Simulation summary

We ran MACE-MPA-0 (machine-learned potential) on K substituting for Sc in wolframite-type ScNbO4 (P2/c) (1 in 8) and found that its energy of substitution is 8.0 eV.

When a slab cut parallel to the (110) plane of Ir2Co (approx. thickness: 9 Å, orientation: {100} (parent cubic basis), substitution: Ni for outermost Co) is calculated with GGA-PBEsol, the magnetic moment per atom is 0.2 Bohr magnetons per atom.

We ran HSE on a neutral vacant Te site (Va_Te) (site 3 of 7) in WMo3STe7 (Cm) (24-atom supercell) and found that its computed maximum bandgap in the neighbourhood of the Fermi energy is 0.323 eV and its computed ε(lowest unoccupied) − ε(highest occupied) is 0.323 eV.

We ran N12 on the (100) face of Ti8In (I4/mmm) (film thickness 17.7 Å) and found that its average DOS within approximately ±0.2 eV of the Fermi level is 1.589 states/eV per atom.